Simulation summary

cubic Li₂AgBi in F4̄3m by r2SCAN meta-GGA → ΔEf -0.39 eV/atom
monoclinic Ta₃Rh₇ in C2/m by r2SCAN meta-GGA → ΔEf -0.62 eV/atom
orthorhombic BaCoN₃ in Cmcm by r2SCAN meta-GGA → ΔEf -0.40 eV/atom
KPt4B4 in I4/m by r2SCAN meta-GGA → ΔEf -0.26 eV/atom
rhombohedral Y₈Ge₃PSe₄ in R3̄m by r2SCAN meta-GGA → ΔEf -1.74 eV/atom
tetragonal MoCr₂PtN in P4/mmm by r2SCAN meta-GGA → ΔEf -0.42 eV/atom
rhombohedral NaFe₃(CO₃)₄ in R32 by r2SCAN+U → ΔEf -1.65 eV/atom
C11H17CdCl2N3 in P-1 by r2SCAN+rVV10 → ΔEf -0.20 eV/atom
monoclinic BaMn₂Si₂O₇ in C2/c by r2SCAN+U → ΔEf -2.87 eV/atom
monoclinic CaMg₉Ni₃ in C2/m by r2SCAN meta-GGA → ΔEf -0.05 eV/atom
tetragonal SrAg₈Ga₄ in I4/mmm by r2SCAN meta-GGA → ΔEf -0.14 eV/atom
monoclinic Cu₂Au₈Sn in C2/m by r2SCAN meta-GGA → ΔEf -0.01 eV/atom
orthorhombic AuZnAl in Fddd by r2SCAN meta-GGA → ΔEf -0.31 eV/atom
YSc2CBi in P4/mmm by r2SCAN meta-GGA → ΔEf -0.72 eV/atom
Pu2O3 in Ia-3 by r2SCAN+U → ΔEf -3.51 eV/atom; vs expt.: Pu2O3 (phase not stated): formation enthalpy = -1656 kJ/mol (298.15 K)
monoclinic Ba₆Pd₂N in P2₁/c by r2SCAN meta-GGA → ΔEf -0.45 eV/atom
tetragonal LiCd₂InS₄ in I4̄2m by r2SCAN meta-GGA → ΔEf -0.97 eV/atom
K2Pu2O7 in C2/c by r2SCAN meta-GGA → ΔEf -2.60 eV/atom
monoclinic Y₄Sc₂Zn₃C₃ in C2/c by r2SCAN meta-GGA → ΔEf -0.40 eV/atom
tetragonal TaAu₈ in I4/mmm by r2SCAN meta-GGA → ΔEf 0.04 eV/atom
monoclinic Ag₂PbPdCl₈ in P2/m by r2SCAN+rVV10 → ΔEf -0.82 eV/atom
tetragonal HfTiON₂ in I4mm by r2SCAN meta-GGA → ΔEf -2.27 eV/atom
monoclinic MgZr₄S₈ in C2/m by r2SCAN meta-GGA → ΔEf -1.79 eV/atom
monoclinic K₂Li₂PaS₄ in C2/m by r2SCAN meta-GGA → ΔEf -1.71 eV/atom